First-principles data

When Pd3SeS5 (space group P3m1) is calculated with DFT-LDA, the computed band gap is 0.0 eV. When NO5V (space group P4/nmm) is calculated with vdW-DF2, the formation energy from the elements is -1.1 eV atom⁻¹.